Computed values

amorphous In-Ga-O with In:Ga = 1:1, In atom (bonded to 5 O at 2.03 to 2.23 Å), quenched sample no. 5, free of defects
functional: LAK on r2SCAN geometries
remark: such values missed their lab check, which had only other elements; a learned potential made the glass
indium-115 quadrupolar coupling C_Q: -125 MHz

amorphous In-Ga-Zn oxide (In:Ga:Zn = 1:4:1), In atom (bonded to 5 O; to 4 O without the defect; 2.05 Å from the defect) at an O vacancy holding one H (charge +1; as H on metal; the missing O was bonded to 1 In and 2 Ga; nearest metals Ga at 2.0 Å, In at 2.1 Å, Ga at 2.2 Å, Ga at 3.1 Å and In at 3.6 Å)
functional: HSE06 on r2SCAN geometries
remark: such values missed their lab check, which had only other elements; a learned potential made the glass
indium-115 quadrupolar coupling C_Q: 105 MHz

amorphous In$_2$O$_3$, In atom (bonded to 5 O; 3.96 Å from the defect) at an O vacancy (charge +2; the missing O was bonded to 4 In; nearest metals In at 2.1 Å, In at 2.1 Å, In at 2.6 Å, In at 3.0 Å and In at 3.5 Å)
functional: DFT (r2SCAN)
remark: such values missed their lab check, which had only other elements; a learned potential made the glass
indium-115 quadrupolar coupling C_Q: -131 MHz
quadrupolar asymmetry parameter η$_Q$: 0.28

amorphous In-Zn-O with In:Zn = 1:1, In atom (bonded to 6 O at 2.10 to 2.22 Å), quenched sample no. 7, free of defects
functional: LAK on r2SCAN geometries
remark: such values missed their lab check, which had only other elements; a learned potential made the glass
indium-115 quadrupolar coupling C_Q: 103 MHz